Relaxed structures from a DFT study of interstitial Cu in InAl3P4 (P-43m)

They can include metastable forms and reference structures, such as a clean host or a free molecule. Learned potentials proposed many of the starting structures, and made any amorphous part.

A periodic cell (Al18CuIn6P24, charge +1), relaxed in r2SCAN:
49
Lattice="-5.5794 -5.5794 5.5794 -5.5794 5.5794 5.5794 -5.5794 0 -11.1589" pbc="T T T"
P -7.035 1.436 -7.054
Al -8.359 -2.806 -5.634
In -5.52 0.018 -5.65
Al -8.362 2.768 -5.597
P -9.723 -4.184 -4.184
P -6.99 -1.449 -4.162
P -9.695 1.434 -4.152
P -12.608 4.095 -4.126
Al -11.182 -2.807 -2.814
Cu -8.384 -2.838 -2.821
Al -8.353 0.017 -2.808
Al -2.77 -0.016 -2.806
Al -11.135 2.769 -2.816
Al -5.559 2.766 -2.798
P -4.093 -1.461 -1.46
P -12.596 1.44 -1.488
P -7.008 1.435 -1.466
P -9.677 4.089 -1.477
P -6.985 -4.163 -1.445
P -9.717 -1.446 -1.445
Al -8.347 -2.802 0.021
In -11.187 0.032 0.033
In -5.555 -0.017 -0.009
Al -8.338 2.769 -0.019
P -9.688 -4.146 1.446
P -12.594 -1.494 1.437
P -7.01 -1.467 1.444
P -9.666 1.44 1.441
P -4.105 1.44 1.44
P -7.026 4.098 1.449
Al -5.56 -2.805 2.773
Al -13.925 -0.049 2.764
Al -8.342 -0.017 2.778
Al -2.781 -0.017 2.767
Al -11.094 2.78 2.785
Al -5.56 2.764 2.772
P -7.028 -4.125 4.096
P -9.677 -1.479 4.094
P -4.112 -1.466 4.102
P -7.018 1.442 4.105
In -5.63 5.501 5.501
Al -8.356 -2.809 5.565
In -11.094 -0.07 5.612
In -5.57 -0.019 5.552
Al -8.349 2.766 5.562
P -7.025 -1.468 7.009
P -9.681 1.448 7.023
Al -8.353 -0.018 8.348
P -9.676 -1.481 9.676

A periodic cell (Al18CuIn6P24, charge -1), relaxed in r2SCAN with forces of up to 0.13 eV/Å left:
49
Lattice="-5.5794 -5.5794 5.5794 -5.5794 5.5794 5.5794 -5.5794 0 -11.1589" pbc="T T T"
P -7.03 1.432 -7.053
Al -8.374 -2.798 -5.697
In -5.597 0.009 -5.564
Al -8.364 2.714 -5.582
P -9.74 -4.1 -4.102
P -7.069 -1.423 -4.093
P -9.722 1.438 -4.123
Al -2.748 0.009 -2.798
Al -5.578 2.708 -2.796
Al -11.161 2.775 -2.82
Al -11.161 -2.751 -2.746
Al -8.429 0.007 -2.73
P -12.641 1.453 -1.584
P -15.257 -1.468 -1.458
P -7.073 -4.102 -1.421
P -4.083 -1.411 -1.435
P -7.034 1.436 -1.433
P -9.741 4.068 -1.412
P -9.822 -1.365 -1.346
Al -8.43 -2.753 -0.008
In -5.582 -0.001 0.019
Al -8.33 2.78 0.013
In -11.392 0.227 0.23
P -9.685 -4.152 1.45
P -7.026 -1.47 1.449
P -1.438 -1.437 1.435
P -4.119 1.468 1.444
P -12.634 -1.595 1.476
P -9.584 1.461 1.485
P -7.001 4.142 1.451
Cu -12.998 1.823 1.842
Al -5.571 -2.781 2.763
Al -13.976 -0.121 2.809
Al -8.315 -0.021 2.801
Al -2.78 0.009 2.754
Al -11.042 2.793 2.801
Al -5.565 2.803 2.791
P -7.009 -4.111 4.113
P -9.698 -1.473 4.092
P -4.14 -1.421 4.08
P -7.016 1.463 4.132
In -11.141 -0.005 5.54
Al -8.368 -2.787 5.558
In -5.587 -0.006 5.583
Al -8.349 2.81 5.576
P -7.045 -1.471 7.011
P -9.708 1.462 6.997
Al -8.388 -0.023 8.307
In -11.138 -0.001 11.134

A periodic cell (Al18CuIn6P24, atomic moments summing to 0.3 μB), relaxed in r2SCAN:
49
Lattice="-5.5794 -5.5794 5.5794 -5.5794 5.5794 5.5794 -5.5794 0 -11.1589" pbc="T T T"
Al -8.373 -0.006 -8.36
P -7.031 1.45 -7.045
Al -8.368 -2.739 -5.582
In -5.573 -0.006 -5.594
Al -8.367 2.764 -5.581
P -9.705 -4.12 -4.143
P -7.018 -1.451 -4.121
P -9.706 1.447 -4.123
P -12.633 4.096 -4.102
Al -11.188 -2.765 -2.787
Al -5.568 -2.785 -2.782
Al -8.363 -0.005 -2.804
Al -2.791 0.011 -2.796
Al -11.128 2.81 -2.796
Al -5.54 2.756 -2.772
P -7.028 -4.119 -1.467
P -9.68 -1.485 -1.482
P -4.118 -1.446 -1.458
P -7.036 1.456 -1.467
P -9.685 4.122 -1.457
P -12.612 1.456 -1.444
Al -8.349 -2.799 0.002
Cu -13.946 -0.032 0.003
In -11.063 -0.007 -0.006
In -5.573 0.018 -0.005
In -0.091 -0.009 -0.005
Al -8.343 2.791 0.002
P -9.696 -4.129 1.439
P -12.598 -1.462 1.448
P -7.034 -1.443 1.447
P -9.684 1.481 1.466
P -4.121 1.457 1.464
P -7.03 4.132 1.454
Al -5.592 -2.784 2.776
Al -13.944 -0.001 2.797
Al -8.363 0.012 2.789
Al -5.615 2.758 2.767
P -7.054 -4.098 4.11
P -4.139 -1.453 4.115
P -9.701 -1.448 4.118
P -7.043 1.454 4.136
P -4.132 4.117 4.125
Al -8.393 -2.788 5.575
In -11.159 0.01 5.573
In -5.586 -0.008 5.582
Al -8.387 2.783 5.575
P -7.052 -1.456 7.031
P -9.714 1.461 7.039
Al -8.374 0 8.352

A periodic cell (Al18CuIn6P24, charge +1), relaxed in r2SCAN:
49
Lattice="-5.5794 -5.5794 5.5794 -5.5794 5.5794 5.5794 -5.5794 0 -11.1589" pbc="T T T"
P -7.07 1.429 -7
Al -8.398 2.781 -5.576
Al -8.41 -2.796 -5.527
In -5.601 -0.011 -5.545
P -9.732 -4.155 -4.107
P -12.638 -1.458 -4.089
P -7.055 -1.476 -4.1
P -9.742 1.43 -4.091
Al -11.189 -2.851 -2.766
Cu -11.206 0.008 -2.763
Al -8.353 -0.011 -2.759
Al -2.826 -0.006 -2.763
Al -11.195 2.821 -2.764
Al -5.611 -2.796 -2.745
Al -5.611 2.77 -2.747
P -7.085 -4.12 -1.43
P -9.749 -1.455 -1.439
P -4.151 -1.462 -1.427
P -12.649 1.431 -1.435
P -7.061 1.444 -1.409
P -9.735 4.109 -1.42
In -5.593 -0.008 0.035
In -0.047 -0.012 0.016
Al -8.401 2.779 0.031
Al -8.394 -2.799 0.05
In -11.205 -0.023 0.124
P -9.741 -4.126 1.487
P -12.68 -1.499 1.509
P -7.064 -1.451 1.484
P -1.495 -1.467 1.472
P -9.732 1.459 1.497
P -4.144 1.459 1.488
P -7.078 4.116 1.484
Al -5.62 -2.809 2.804
Al -13.99 -0.011 2.832
Al -8.405 -0.012 2.819
Al -2.817 -0.009 2.805
Al -5.619 2.783 2.803
P -7.07 -4.127 4.147
P -4.13 -1.497 4.125
P -7.079 1.46 4.138
P -9.745 -1.453 4.153
P -4.171 4.103 4.154
In -5.608 -0.022 5.507
Al -8.415 -2.801 5.585
In -11.216 -0.01 5.602
Al -8.409 2.779 5.605
P -9.749 1.443 7.046
Al -8.461 -0.013 8.393

A periodic cell (Al18CuIn6P24, atomic moments summing to 0.3 μB), relaxed in r2SCAN with forces of up to 0.26 eV/Å left:
49
Lattice="-5.5794 -5.5794 5.5794 -5.5794 5.5794 5.5794 -5.5794 0 -11.1589" pbc="T T T"
P -7.044 1.397 -7.063
Al -8.374 -2.793 -5.61
In -5.582 -0.053 -5.612
Al -8.379 2.709 -5.599
P -9.723 -4.163 -4.168
P -7.03 -1.498 -4.15
P -9.723 1.384 -4.145
Al -11.2 -2.813 -2.803
Al -8.366 -0.053 -2.824
Al -2.797 -0.045 -2.823
Al -5.546 2.691 -2.784
Al -11.145 2.758 -2.824
P -7.031 -4.175 -1.484
P -9.696 -1.525 -1.505
P -4.124 -1.502 -1.484
P -12.625 1.394 -1.469
P -7.043 1.401 -1.474
P -9.703 4.074 -1.482
Al -8.361 -2.847 -0.029
In -11.077 -0.063 -0.023
In -5.584 -0.048 -0.028
Al -8.364 2.74 -0.021
Cu -13.969 -0.127 0.123
P -9.698 -4.179 1.418
P -12.593 -1.524 1.436
P -7.048 -1.499 1.425
P -9.696 1.424 1.446
P -4.133 1.402 1.429
P -7.039 4.072 1.427
Al -5.617 2.704 2.742
Al -5.6 -2.834 2.755
Al -13.955 -0.051 2.786
Al -2.802 -0.053 2.767
Al -8.375 -0.044 2.768
Al -11.159 2.744 2.77
P -7.063 -4.153 4.086
P -9.71 -1.507 4.097
P -4.141 -1.502 4.089
P -7.051 1.402 4.105
P -4.134 4.061 4.094
Al -8.392 2.73 5.548
In -5.674 5.516 5.544
Al -8.393 -2.837 5.554
In -5.595 -0.063 5.552
In -11.163 -0.05 5.553
P -7.056 -1.5 7.012
P -9.726 1.414 7.01
P -7.061 4.053 7.026
Al -8.389 -0.047 8.325

A periodic cell (Al18CuIn6P24, atomic moments summing to 0.3 μB), relaxed in r2SCAN with forces of up to 0.15 eV/Å left:
49
Lattice="-5.5794 -5.5794 5.5794 -5.5794 5.5794 5.5794 -5.5794 0 -11.1589" pbc="T T T"
P -7.026 -1.444 -9.706
P -7.031 1.439 -7.038
P -9.687 4.107 -7.041
Al -8.411 -2.759 -5.698
In -5.578 0.005 -5.581
Al -8.368 2.749 -5.58
P -9.739 -4.116 -4.115
P -7.055 -1.424 -4.107
P -9.718 1.449 -4.123
Cu -7.453 -3.71 -3.702
Al -11.175 -2.769 -2.77
Al -8.404 0.016 -2.757
Al -2.755 0.019 -2.795
Al -5.579 2.748 -2.793
Al -11.174 2.769 -2.805
P -12.639 1.446 -1.506
P -7.05 -4.119 -1.421
P -9.752 -1.425 -1.415
P -4.078 -1.404 -1.424
P -7.037 1.449 -1.442
P -9.738 4.061 -1.416
Al -8.401 -2.771 0.006
In -5.585 0.01 0.015
Al -8.346 2.772 0.021
In -11.236 0.071 0.075
P -7.032 -1.457 1.448
P -4.124 1.471 1.446
P -9.698 -4.142 1.453
P -12.624 -1.52 1.464
P -9.658 1.451 1.478
P -7.019 4.135 1.454
Al -5.581 -2.786 2.764
Al -13.992 -0.121 2.828
Al -8.343 -0.013 2.798
Al -2.784 0.02 2.761
Al -11.041 2.824 2.833
Al -5.575 2.794 2.791
P -7.01 -4.114 4.122
P -9.692 -1.475 4.103
P -4.155 -1.409 4.073
P -7.035 1.465 4.127
Al -8.364 -2.791 5.568
In -11.13 -0.026 5.56
In -5.593 0.009 5.58
Al -8.355 2.801 5.587
In -5.568 5.556 5.551
P -7.041 -1.457 7.017
P -9.706 1.457 7.015
Al -8.383 -0.016 8.338

A periodic cell (Al18CuIn6P24, charge -1), relaxed in r2SCAN:
49
Lattice="-5.5794 -5.5794 5.5794 -5.5794 5.5794 5.5794 -5.5794 0 -11.1589" pbc="T T T"
P -7.037 -1.445 -9.695
Al -8.343 -0.001 -8.357
P -9.564 -1.495 -7.037
P -7.033 1.44 -7.01
Al -8.322 -2.815 -5.551
In -5.583 -0.037 -5.595
Al -8.442 2.721 -5.572
P -9.851 1.326 -4.262
P -9.707 -4.134 -4.125
P -7.039 -1.451 -4.11
P -12.632 -1.499 -3.975
Al -8.454 0.016 -2.859
Al -11.152 2.724 -2.852
Al -5.604 -2.793 -2.796
Al -2.798 -0.052 -2.799
Al -5.626 2.752 -2.818
Al -11.141 -2.821 -2.74
Al -13.94 -0.003 -2.75
P -7.039 -4.152 -1.482
P -9.689 -1.475 -1.457
P -4.169 -1.456 -1.453
P -7.103 1.434 -1.494
P -9.724 4.094 -1.502
P -12.598 1.445 -1.445
Al -8.371 -2.824 -0.022
In -11.182 -0.053 -0.018
In -5.625 0.008 -0.032
Al -8.404 2.777 -0.037
P -9.709 -4.152 1.443
P -12.661 -1.499 1.432
P -7.043 -1.484 1.421
P -9.755 1.457 1.419
P -7.052 4.117 1.396
P -4.176 1.412 1.48
Al -5.448 -2.792 2.785
Al -13.96 -0.021 2.769
Al -8.368 0.111 2.792
Al -5.593 2.85 2.773
Cu -7.462 -1.897 3.712
P -7.049 -4.182 4.107
P -9.75 -1.49 4.091
P -7.062 1.602 4.102
In -5.895 -0.322 5.276
In -11.159 -0.007 5.558
Al -8.378 2.854 5.581
In -5.579 5.548 5.579
Al -8.382 -2.796 5.711
P -9.667 1.416 7
P -9.706 -1.452 9.696

A periodic cell (Al18CuIn6P24, atomic moments summing to 0.3 μB), relaxed in r2SCAN with forces of up to 0.15 eV/Å left:
49
Lattice="-5.5794 -5.5794 5.5794 -5.5794 5.5794 5.5794 -5.5794 0 -11.1589" pbc="T T T"
Al -8.36 -0.02 -8.358
P -9.656 -1.491 -7.042
P -7.042 1.438 -7.028
Al -8.353 -2.813 -5.571
In -5.585 -0.026 -5.596
Al -8.408 2.749 -5.587
In -11.145 5.553 -5.568
P -9.772 1.396 -4.182
P -9.704 -4.134 -4.126
P -12.627 -1.49 -4.073
P -7.049 -1.454 -4.129
Al -11.156 -2.82 -2.773
Al -5.616 -2.791 -2.799
Al -13.942 -0.023 -2.777
Al -8.415 -0.006 -2.823
Al -2.809 -0.043 -2.807
Al -11.171 2.755 -2.822
Al -5.619 2.754 -2.821
P -7.048 -4.148 -1.475
P -9.712 -1.472 -1.463
P -4.156 -1.472 -1.463
P -12.62 1.442 -1.462
P -7.078 1.434 -1.479
P -9.722 4.104 -1.491
Al -8.392 -2.824 -0.024
In -11.19 -0.037 -0.023
In -5.604 -0.005 -0.033
Al -8.394 2.784 -0.037
P -9.716 -4.149 1.445
P -12.648 -1.486 1.433
P -7.048 -1.481 1.416
P -9.763 1.475 1.407
P -7.053 4.104 1.422
P -1.467 -1.456 1.451
P -4.179 1.399 1.49
Al -5.462 -2.838 2.746
Al -8.418 0.099 2.748
Al -13.96 -0.02 2.771
Al -5.604 2.811 2.788
Cu -7.483 -1.915 3.677
P -7.047 -4.182 4.113
P -9.75 -1.488 4.105
P -7.059 1.497 4.108
P -4.133 4.116 4.112
In -5.676 -0.108 5.486
In -11.181 -0.012 5.567
Al -8.372 2.816 5.564
Al -8.417 -2.837 5.696
P -9.665 1.401 6.987

A periodic cell (Al18CuIn6P24, charge +1), relaxed in r2SCAN with forces of up to 0.16 eV/Å left:
49
Lattice="-5.5794 -5.5794 5.5794 -5.5794 5.5794 5.5794 -5.5794 0 -11.1589" pbc="T T T"
P -7.048 1.443 -7.043
Al -8.403 -2.81 -5.611
In -5.596 -0.118 -5.609
Al -8.444 2.763 -5.606
P -9.726 -4.16 -4.169
P -7.08 -1.496 -4.128
P -9.743 1.417 -4.148
Al -11.188 -2.822 -2.865
Al -8.383 0.003 -2.821
Al -2.797 -0.04 -2.808
Al -11.189 2.769 -2.832
Al -5.6 2.761 -2.772
P -7.036 -4.161 -1.492
P -9.728 -1.503 -1.487
P -4.143 -1.48 -1.486
P -12.655 1.448 -1.5
P -7.05 1.414 -1.464
P -9.699 4.08 -1.513
Cu -11.139 -2.775 -0.029
Al -8.333 -2.817 -0.038
In -5.575 -0.032 -0.012
In -11.173 0.068 -0.033
Al -8.375 2.768 -0.027
P -9.728 -4.141 1.411
P -12.63 -1.494 1.419
P -7.047 -1.478 1.43
P -9.702 1.443 1.44
P -4.136 1.441 1.442
P -7.055 4.1 1.426
Al -5.596 -2.819 2.758
Al -13.973 -0.002 2.763
Al -8.38 -0.028 2.765
Al -2.821 -0.04 2.755
Al -11.17 2.765 2.768
Al -5.608 2.761 2.767
P -7.065 -4.139 4.084
P -9.716 -1.478 4.096
P -4.148 -1.479 4.098
P -7.061 1.432 4.098
P -4.155 4.104 4.088
In -5.614 -0.033 5.543
In -5.617 5.555 5.535
Al -8.393 -2.817 5.552
In -11.171 -0.035 5.558
Al -8.391 2.765 5.551
P -7.069 -1.476 7.006
P -9.726 1.433 7.002
P -7.058 4.106 7.003
Al -8.402 -0.023 8.336

A periodic cell (Al18CuIn6P24, atomic moments summing to 0.3 μB), relaxed in r2SCAN:
49
Lattice="-5.5794 -5.5794 5.5794 -5.5794 5.5794 5.5794 -5.5794 0 -11.1589" pbc="T T T"
P -7.036 -1.381 -9.65
P -7.069 1.5 -7.02
Al -8.413 -2.75 -5.58
In -5.603 0.039 -5.594
Al -8.406 2.819 -5.56
P -9.738 -4.083 -4.123
P -7.108 -1.375 -4.15
P -9.756 1.493 -4.116
Al -11.199 -2.755 -2.786
Al -5.73 -2.73 -2.82
Al -13.968 0.015 -2.754
Al -8.432 0.047 -2.778
Al -2.784 0.053 -2.816
Al -11.187 2.824 -2.762
Al -5.609 2.779 -2.783
P -7.116 -4.1 -1.468
P -9.751 -1.417 -1.452
P -4.133 -1.387 -1.469
P -12.643 1.488 -1.433
P -7.07 1.469 -1.449
P -9.734 4.15 -1.446
Al -8.425 -2.774 -0.014
In -11.22 0.002 0.018
In -5.613 0.038 0.006
Al -8.367 2.839 -0.003
P -9.732 -4.101 1.446
P -7.031 -1.484 1.421
P -9.721 1.49 1.42
P -7.018 4.187 1.421
P -12.656 -1.442 1.482
P -4.16 1.47 1.466
Al -5.599 -2.779 2.811
Al -8.363 -0.093 2.761
Al -14.008 0.019 2.784
Al -2.826 0.048 2.822
Al -5.595 2.842 2.776
Cu -9.279 1.935 3.663
P -7.05 -4.098 4.134
P -9.727 -1.491 4.123
P -4.162 -1.418 4.13
P -7.028 1.492 4.123
In -11.111 0.103 5.508
In -5.594 -5.545 5.581
Al -8.405 -2.8 5.587
In -5.616 0.003 5.612
Al -8.364 2.846 5.702
P -7.084 -1.438 7.044
P -9.714 1.477 7.093
P -9.726 -1.43 9.724

A periodic cell (Al18CuIn6P24, atomic moments summing to 0.3 μB), relaxed in r2SCAN:
49
Lattice="-5.5794 -5.5794 5.5794 -5.5794 5.5794 5.5794 -5.5794 0 -11.1589" pbc="T T T"
Al -8.345 0.103 -8.359
P -9.706 -1.477 -7.012
P -7.001 1.481 -7.015
P -9.704 4.108 -7.03
Al -8.361 -2.818 -5.575
In -11.155 0.007 -5.577
In -5.566 -0.027 -5.593
Al -8.361 2.794 -5.568
P -9.711 -4.141 -4.129
P -7.039 -1.461 -4.145
P -9.677 1.44 -4.128
P -12.576 4.105 -4.137
Al -11.145 -2.786 -2.809
Al -8.339 0.002 -2.785
Al -2.812 -0.012 -2.83
Al -11.133 2.763 -2.791
Al -5.584 2.765 -2.79
P -7.058 -4.124 -1.483
P -9.704 -1.451 -1.485
P -4.128 -1.481 -1.535
P -12.62 1.44 -1.474
P -9.685 4.099 -1.463
P -6.987 1.411 -1.428
Al -8.404 -2.803 -0.035
In -11.164 -0.017 -0.021
Al -8.349 2.759 -0.018
In -5.505 -0.091 0.05
P -9.717 -4.132 1.433
P -7.098 -1.472 1.427
P -9.716 1.448 1.425
P -4.123 1.5 1.44
P -7.042 4.127 1.439
P -12.607 -1.462 1.458
Cu -3.636 -1.96 1.928
Al -11.181 2.768 2.746
Al -5.712 -2.817 2.796
Al -13.957 -0.014 2.776
Al -8.399 -0.012 2.75
Al -5.574 2.817 2.764
P -7.084 -4.166 4.14
P -9.71 -1.451 4.102
P -7.003 1.41 4.061
Al -8.345 2.753 5.437
In -11.196 -0.018 5.532
Al -8.386 -2.758 5.567
P -7.02 -1.465 7.01
P -9.707 1.395 7.017
Al -8.365 -0.043 8.36
In -11.151 0 11.133

A periodic cell (Al18CuIn6P24, charge +1), relaxed in r2SCAN:
49
Lattice="-5.5794 -5.5794 5.5794 -5.5794 5.5794 5.5794 -5.5794 0 -11.1589" pbc="T T T"
P -7.031 1.444 -7.046
Al -8.368 -2.743 -5.581
In -5.574 0.001 -5.582
Al -8.369 2.745 -5.582
P -9.696 -4.138 -4.14
P -7.019 -1.455 -4.123
P -9.708 1.443 -4.12
P -12.637 4.094 -4.095
Al -11.18 -2.788 -2.79
Al -8.351 0.002 -2.799
Al -2.803 0.003 -2.796
Al -11.136 2.79 -2.793
P -7.024 -4.119 -1.458
P -9.677 -1.484 -1.49
P -4.125 -1.447 -1.456
P -7.029 1.466 -1.471
P -15.278 -1.444 -1.447
P -12.622 1.439 -1.444
P -9.702 4.113 -1.446
Al -8.352 -2.791 -0.001
Cu -13.949 -0.025 0.004
In -11.052 -0.004 -0.009
In -5.575 0.013 -0.002
In -0.107 -0.004 0
Al -8.346 2.794 -0.001
P -9.7 -4.118 1.439
P -12.615 -1.445 1.44
P -7.029 -1.447 1.448
P -9.677 1.473 1.464
P -4.126 1.468 1.467
P -7.035 4.138 1.458
Al -11.13 -2.797 2.794
Al -5.585 -2.788 2.781
Al -13.944 0 2.832
Al -8.353 0.002 2.788
Al -2.805 0.001 2.792
Al -11.15 2.792 2.792
Al -5.605 2.783 2.781
P -7.06 -4.106 4.108
P -4.136 -1.457 4.116
P -9.701 -1.44 4.115
P -7.037 1.462 4.133
Al -8.389 -2.784 5.575
In -11.158 -0.002 5.575
In -5.584 0 5.57
Al -8.384 2.789 5.575
P -7.033 -1.465 7.019
P -9.712 1.459 7.03
Al -8.371 -0.001 8.319

A periodic cell (Al36CuIn12P48, charge +1), relaxed in r2SCAN:
97
Lattice="5.5794 11.1589 5.5794 5.5794 5.5794 -11.1589 -5.5794 11.1589 -5.5794" pbc="T T T"
Cu 2.765 19.508 -13.961
P 1.445 15.28 -12.605
In -0.004 11.165 -11.162
Al 2.787 13.942 -11.16
In -0.008 16.744 -11.155
In 5.631 16.692 -11.105
Al 2.793 19.532 -11.107
P 4.117 9.713 -9.716
P 1.456 12.616 -9.703
P -1.457 15.282 -9.706
P 4.12 15.272 -9.7
P 1.451 18.19 -9.692
P 7.043 18.206 -9.694
P 4.134 20.872 -9.695
Al 5.531 8.372 -8.373
Al 2.779 11.153 -8.371
Al -0.002 13.947 -8.378
Al 5.582 13.949 -8.36
Al 2.795 16.736 -8.369
Al 5.578 19.528 -8.359
Al 2.788 22.311 -8.358
Al 5.579 25.101 -8.368
P 4.111 7.034 -7.035
P 1.452 9.702 -7.035
P 7.01 9.731 -7.007
P -1.456 12.613 -7.047
P 4.106 12.623 -7.046
P 1.454 15.279 -7.043
P 7.032 15.286 -7.032
P 4.115 18.197 -7.038
P 1.452 20.86 -7.029
P 7.031 20.865 -7.033
P 4.117 23.778 -7.04
In -0.003 5.586 -5.583
Al 2.78 8.368 -5.581
In 0.004 11.165 -5.587
Al 8.358 13.948 -5.578
Al -2.794 13.951 -5.627
Al 2.788 13.958 -5.577
In 5.577 16.747 -5.579
In 11.094 16.687 -5.642
In 0.048 16.795 -5.629
Al 2.796 19.535 -5.577
Al 8.357 19.529 -5.578
In 5.525 11.217 -5.528
P -4.155 12.584 -4.157
P 1.456 7.037 -4.122
P -1.446 9.7 -4.136
P 4.114 9.7 -4.123
P 1.467 12.611 -4.127
P 7.042 12.619 -4.108
P -1.429 15.307 -4.145
P 4.129 15.281 -4.127
P 9.695 15.275 -4.118
P 1.469 18.198 -4.115
P 7.035 18.195 -4.121
P 4.129 20.865 -4.124
Al 2.787 5.574 -2.799
Al -0.002 8.363 -2.791
Al 5.581 8.378 -2.79
Al -2.79 11.11 -2.792
Al 2.789 11.156 -2.781
Al 0.053 13.952 -2.784
Al 5.58 13.956 -2.782
Al 2.8 16.732 -2.79
Al 8.36 16.735 -2.79
Al 0.001 19.528 -2.798
Al 5.578 19.527 -2.791
Al 2.789 22.314 -2.798
P 1.443 4.133 -1.463
P -1.463 7.039 -1.463
P 4.112 7.043 -1.471
P 1.458 9.693 -1.457
P 4.121 12.618 -1.462
P -1.453 18.209 -1.452
P 4.118 18.199 -1.461
P 1.461 20.855 -1.463
P -1.432 12.597 -1.432
P 1.465 15.293 -1.443
P 7.035 15.286 -1.45
In -0.004 5.592 -0.005
Al 2.798 8.369 0.003
In 5.579 11.167 -0.001
Al 2.799 13.948 0
Al 8.368 13.947 0
In 0.003 16.75 0.004
Al 2.789 19.522 0.001
P 1.453 7.046 1.454
P 4.126 9.707 1.453
P 7.038 12.615 1.456
P 4.125 15.286 1.452
P 1.46 18.196 1.461
Al 2.792 5.626 2.792
Al 2.788 11.153 2.789
Al 5.58 13.949 2.778
Al 2.788 16.731 2.789
P 4.109 12.631 4.11

A periodic cell (Al36CuIn12P48, charge -1), relaxed in r2SCAN:
97
Lattice="5.5794 11.1589 5.5794 5.5794 5.5794 -11.1589 -5.5794 11.1589 -5.5794" pbc="T T T"
P 1.456 18.187 -15.277
Al 2.777 11.166 -13.876
Al 0.002 13.951 -13.934
Al 2.787 16.73 -13.934
P 4.115 12.638 -12.594
P 1.451 15.286 -12.592
P 4.108 18.191 -12.609
In -0.01 16.749 -11.15
Al 2.795 8.37 -11.149
Al -2.734 13.948 -11.141
Al 2.788 13.954 -11.136
Al 2.795 19.529 -11.148
In 5.585 22.343 -11.132
P 4.138 9.706 -9.702
P 1.453 12.608 -9.692
P -1.443 15.294 -9.679
P 4.122 15.286 -9.685
P 1.462 18.2 -9.685
P 7.003 18.152 -9.672
P 4.136 20.859 -9.696
P 7.056 23.787 -9.68
Al 2.854 5.587 -8.373
Al 0.014 8.425 -8.361
Al 5.593 8.375 -8.362
Al -2.79 11.161 -8.362
Al 2.798 11.15 -8.364
Al 0.001 13.949 -8.358
Al 5.583 13.948 -8.357
Al 2.788 16.734 -8.351
Al 8.368 16.719 -8.35
Al 2.8 22.299 -8.361
Al 5.572 19.521 -8.35
P 4.137 7.058 -7.035
P 1.472 9.72 -7.017
P 7.046 9.706 -7.029
P -1.456 12.617 -7.028
P 4.122 12.611 -7.042
P 1.448 15.279 -7.025
P 7.034 15.278 -7.016
P 4.114 18.199 -7.022
P 9.69 18.183 -7.022
P 1.445 20.865 -7.035
P 7.017 20.854 -7.008
P 4.129 23.763 -7.04
Al 2.724 8.297 -5.556
Al -2.791 8.424 -5.559
In 5.556 11.137 -5.579
In 0.009 11.169 -5.562
Al -2.787 13.948 -5.569
Al 8.379 13.941 -5.579
Al 2.799 13.95 -5.583
In -0.029 16.747 -5.601
In 5.599 16.764 -5.569
Al 2.784 19.539 -5.58
In 5.566 22.314 -5.577
P 1.311 6.897 -4.26
P 4.136 15.284 -4.152
P -1.446 9.718 -4.102
P 4.096 9.664 -4.146
P 1.474 12.624 -4.097
P 7.058 12.573 -4.147
P -1.453 15.281 -4.125
P 9.722 15.274 -4.134
P 1.423 18.215 -4.149
P 7.05 18.207 -4.095
P 4.113 20.875 -4.125
Al 2.718 5.605 -2.854
Al 0.014 8.297 -2.847
Al 5.561 8.37 -2.789
Al 2.79 11.113 -2.784
Al -0.012 13.951 -2.773
Al 5.713 13.957 -2.768
Al -2.78 16.734 -2.784
Al 2.804 16.864 -2.767
Al -0.009 19.539 -2.789
Al 0.01 2.789 -2.724
Cu 3.709 14.86 -1.856
P 4.083 7.032 -1.489
P 1.428 9.665 -1.479
P 4.113 12.57 -1.461
P 7.201 15.272 -1.473
P -1.45 18.199 -1.458
P 4.107 18.356 -1.466
P 1.447 20.874 -1.461
P 1.475 4.134 -1.434
P 1.419 15.282 -1.438
In 5.267 16.424 -0.305
In 0.001 5.59 -0.003
Al 2.782 8.37 -0.012
In -0.007 11.136 -0.017
In 5.596 11.171 0.024
Al 2.804 13.955 0.144
P 1.467 7.041 1.469
P 4.116 9.707 1.452
P 7.044 12.64 1.473
P 4.101 15.272 1.629
In 5.573 11.154 5.573
